DFT results

Compound, System, Theory, Remark, Result
aqueous cleavage of the Ti-O bond of Ti(OH)3-OSi(OH)3 (a cluster model of a silicate of Ti) by water, "extra explicit H2O: 3, medium: pure water, reaction: hydrolysis", r2SCAN-D4/SMD//B3LYP-D4, "this method missed its lab check; the metal has fewer neighbors than in many solids, so may react far more easily than its film; the metal may hold too few waters; ωB97M-V's barriers on metals are below measured ones; forms with a further bridge, which can be much lower, were left out", Gibbs energy of activation at 25 °C taken as the largest increase from the reactants or any preceding minimum 29.3 kJ/mol; per-bond log10 TST rate (rate in s⁻¹) in water alone at T = 25 °C 7.7
the aqueous oxidation of the Ge-Si bond of Ge(OH)3-SiH3 (a cluster model of SiGe) by H2O2, "3 further explicit waters, etchant at 1 mol/L, multistep oxidation", ωB97M-V/C-PCM//B3LYP-D4, this method missed its lab check; ωB97M-V's barriers for Ge and SiGe are far above those from measured etch rates, Gibbs energy of activation at 25 °C taken as the largest increase from the reactants or any preceding minimum 103.7 kJ/mol; log10 of the pseudo-first-order Eyring rate constant per bond in s⁻¹ at 25 °C and 1 mol/L etchant -5.4
"aqueous-phase oxidation of the germanium–hydrogen bond of GeH(GeH₃)F-H, a cluster representing germanium, by peroxyacetic acid", "3 additional H2O treated explicitly, etchant at 1 mol dm⁻³, oxidation in one elementary step as an alternative to the lowest route found", r2SCAN-D4/SMD//B3LYP-D4, this method missed its lab check; ωB97M-V's barriers for Ge and SiGe are far above those from measured etch rates, Gibbs energy of activation at 25 °C taken as the largest increase from the reactants or any preceding minimum 70.0 kJ/mol
gallium silicate model compound Si(OH)₃-OGa(OH)₂(H₂O) undergoing Si–O cleavage by OH⁻ in aqueous medium, "extra explicit waters: 3, etchant: 1 M, mechanism: associative", r2SCAN-D4/SMD//B3LYP-D4, "this method missed its lab check; the metal has fewer neighbors than in many solids, so may react far more easily than its film; the metal may hold too few waters; forms with a further bridge, which can be much lower, were left out", Gibbs energy of activation at 25 °C taken as the largest increase from the reactants or any preceding minimum 97.1 kJ/mol; log10 of the pseudo-first-order Eyring rate constant per bond in s⁻¹ at 25 °C and 1 mol/L etchant -4.2
the aqueous cleavage of the Si-O bond of Si(OSiH3)3-OH (a cluster model of SiO2) by HF2⁻, "3 further explicit waters, etchant at 1 mol/L, associative path", DLPNO-CCSD(T)/CBS//B3LYP-D4 plus ωB97M-V/SMD solvation, this method missed its lab check, Gibbs energy of activation at 25 °C taken as the largest increase from the reactants or any preceding minimum 60.2 kJ/mol; log10 of the pseudo-first-order Eyring rate constant per bond in s⁻¹ at 25 °C and 1 mol/L etchant 2.3
the aqueous cleavage of the Si-O bond of Si(OSiH3)F2-OSiH3 (a cluster model of SiO2) by HF, "4 further explicit waters, etchant at 1 mol/L, associative path", ωB97M-V/SMD//B3LYP-D4, this method missed its lab check, "Gibbs energy of activation at 25 °C taken as the largest increase from the reactants or any preceding minimum 42.3 kJ/mol; log10 of the pseudo-first-order Eyring rate constant per bond in s⁻¹ at 25 °C and 1 mol/L etchant 5.4; log k_2 (Eyring, per bond, k_2 in M⁻¹ s⁻¹, 25 °C, infinite dilution) 5.4"
aqueous cleavage of the Si-Si bond of SiH2(OH)-SiH2PH2 (a cluster model of phosphorus-doped silicon) by water, "direct mechanism in pure water, no adduct, 3 extra explicit H2O", ωB97M-V/C-PCM//B3LYP-D4, this method missed its lab check, Gibbs energy of activation at 25 °C taken as the largest increase from the reactants or any preceding minimum 112.0 kJ/mol; per-bond log10 TST rate (rate in s⁻¹) in water alone at T = 25 °C -6.8
reaction in water of the OH⁻ anion with the silicon nitride model compound Si(OH)₂F-NHSiH₃ to break the Si–N bond, "extra explicit waters: 3, etchant: 1 M, mechanism: associative", ωB97M-V/C-PCM//B3LYP-D4, this method missed its lab check; ωB97M-V's Si-N barriers are far below those from measured etch rates, Gibbs energy of activation at 25 °C taken as the largest increase from the reactants or any preceding minimum 42.1 kJ/mol; log10 of the pseudo-first-order Eyring rate constant per bond in s⁻¹ at 25 °C and 1 mol/L etchant 5.4
Si–Ge bond cleavage in SiH₂(GeH₃)-GeH₃ (a cluster model of SiGe) by F⁻ in aqueous solution, "3 additional explicit H₂O, etchant at 1 mol L⁻¹, alternative pathway (associative) rather than the lowest found", DLPNO-CCSD(T)/CBS//B3LYP-D4 plus ωB97M-V/SMD solvation, "this method missed its lab check; rough, as a constrained structure stands in for a saddle; ωB97M-V's barriers for Ge and SiGe are far above those from measured etch rates", Gibbs energy of activation at 25 °C taken as the largest increase from the reactants or any preceding minimum 93.3 kJ/mol
Si–N bond cleavage in Si(NH₂)F₂-NHSiH₃ (silicon nitride cluster model) via acid hydrolysis with aqueous H₃O⁺, "extra explicit waters: 3, etchant: 1 M, mechanism: associative", r2SCAN-D4/SMD//B3LYP-D4, "this method missed its lab check; probably overstates the barrier, as another protonated group would leave first; ωB97M-V's Si-N barriers are far below those from measured etch rates", Gibbs energy of activation at 25 °C taken as the largest increase from the reactants or any preceding minimum 39.0 kJ/mol; log10 of the pseudo-first-order Eyring rate constant per bond in s⁻¹ at 25 °C and 1 mol/L etchant 6.0
aqueous Si–Si bond cleavage in SiH₂(SiH₃)-SiH₃ (a cluster model of silicon) by H2O with the assistance of HF, "microsolvated by 3 additional H2O, c(etchant) = 1 mol/L, direct path without an adduct", r2SCAN-D4/SMD//B3LYP-D4, this method missed its lab check, Gibbs energy of activation at 25 °C taken as the largest increase from the reactants or any preceding minimum 137.7 kJ/mol; log10 of the pseudo-first-order Eyring rate constant per bond in s⁻¹ at 25 °C and 1 mol/L etchant -11.3
Ge–Si bond oxidation reaction between GeH₂(SiH₃)-SiH₃ (cluster representation of SiGe) and the aqueous H₂O₂/NH₃ system, "3 further explicit waters, etchant at 1 mol/L, its parts already together, an alternative to the lowest path found, multistep oxidation", PBE0-D3(BJ)/SMD//B3LYP-D4, this method missed its lab check; ωB97M-V's barriers for Ge and SiGe are far above those from measured etch rates, Gibbs energy of activation at 25 °C taken as the largest increase from the reactants or any preceding minimum 72.4 kJ/mol